Calculations on a wurtzite Al0.67Sc0.33N(0001) thin-film capacitor with its top and bottom W(110) electrodes shorted together (8 cation planes thick, ordered alloy with zigzag chains of the rarer cation, bcc W strained to fit the film, abrupt single-domain model, polarized from bottom to top, with one N moved from the film's outermost layer into the electrode at the top interface, one per 83 Å², neutral cell, planes counted from the interface that the polarization points away from) with r2SCAN+rVV10 (remark: not checked against measurements) yield an out-of-plane polar cation-anion offset in cation plane 7 of 0.51 Å and an out-of-plane polar cation-anion offset in cation plane 8 of 0.61 Å.